First-principles data

AlCdSbSe [#160], under biaxial strain of -2.4% in the (0001) plane | PBEsol | energy difference ΔE with respect to the unstrained lattice: 11.09 meV atom⁻¹ | avg. in-plane stress (+ = tension): -2.564 GPa